DFT results

DFT (LDA) run on SnSrCs2GeSe4 (#8) (remark: doubtful: it includes the strain energy of another functional's geometry) finished: ΔH_mix relative to Cs2SrSn2Se4 (C2/m) and Cs2SrGe2Se4 (C2/m) = -4.437 meV/atom